First-principles data

Formula  Space group  Case  Functional  Remark  top zone-centre optical mode [cm⁻¹]
WHfO4  P21/c  -  PET-MAD-S 1.6 (machine-learned potential)  without LO-TO splitting  704
β-Zr<sub>2</sub>N<sub>2</sub>S  -  strained +1.5% in shear between [1-100] and [11-20]  DFT-LDA  without LO-TO splitting  642